compound; symmetry; functional; excess enthalpy over a mechanical mixture of Fddd La2Te3 and Fddd La2S3 [meV/atom]
La2TeS2; Fddd; PET-OMat-S+D3(BJ) (machine-learned potential); -14.57